Al5Ga (Cmmm) was studied in DFT-PBEsol, where its theoretical band-gap energy equals 0.0 eV. Within evGW0@r2SCAN, CaZn4Se4Te (Imm2) is found to have a theoretical band-gap energy of 2.3 eV. Cd3Hg3Se2Te4 (Cm) (uniaxially strained by +1.2% along [010]) was studied in CAM-B3LYP, where its theoretical band-gap energy equals 3.0 eV. Within HSE06+D3, Pb2MgI6 (P-31m) is found to have a theoretical band-gap energy of 3.2 eV. Ba4Cd2BiAs3 (Cm) was studied in r2SCAN+SOC, where its theoretical band-gap energy equals 0.2 eV. BiSF (Pnma) was studied in r2SCAN+D3(BJ)-ATM+SOC, where its theoretical band-gap energy equals 1.8 eV. Within DFT (LDA), NaPtPS4 (I4/mcm) (P = 1.5 GPa) is found to have a theoretical band-gap energy of 1.2 eV. ZnPbP2 (I-42d) (biaxially strained by +3% in the (001) plane) was studied in hybrid DFT (HSE06), where its theoretical band-gap energy equals 0.3 eV. SrMg2Ti2O7 (Imm2) (P = 12 GPa) was studied in hybrid DFT (HSE06), where its theoretical band-gap energy equals 3.6 eV. MnNi2SnN (P4/mmm) was studied in DFT (LDA), where its theoretical band-gap energy equals 0.0 eV. Within HSE12s, Ti2CuGe (P4/mmm) is found to have a theoretical band-gap energy of 0.0 eV. VRuCoSi3 (R3m) (P = 6 GPa) was studied in DFT-PBEsol, where its theoretical band-gap energy equals 0.0 eV. Within optB88-vdW, TaCuGe (P4/nmm) is found to have a theoretical band-gap energy of 0.0 eV. Within DFT (LDA), Sn3Si2Ge (Imm2) (biaxially strained by -0.5% in the (001) plane) (remark: doubtful: the gap is so narrow that the bands may be crossed or inverted) is found to have a theoretical band-gap energy of 0.0 eV. Nb2S5 (C2/c) was studied in DFT (r2SCAN), where its theoretical band-gap energy equals 0.0 eV. ordered Mg0.5Cd0.25Zn0.25Te (Pmm2) was studied in hybrid DFT (HSE06), where its theoretical band-gap energy equals 2.4 eV.